{"formula": "MgMn₂F₆", "sg": "R3̄", "case": "(0001) surface plane, 20.3 Å thick film", "xc": "r²SCAN+rVV10", "remark": "doubtful: the cell's symmetry or starting geometry may have kept it from a lower structure", "conduction band minimum below the vacuum level [eV]": 4.05}
{"formula": "ordered Cd₀.₅Zn₁.₅SnO₄", "sg": "R3̄m", "case": "neutral zinc-on-tin antisite (ZnSn), cell size N_atoms = 28", "xc": "GGA-PBEsol", "net spin magnetic moment per cell [Bohr magnetons]": 2, "maximum spin magnetic moment on a single atom [Bohr magnetons]": 0.289}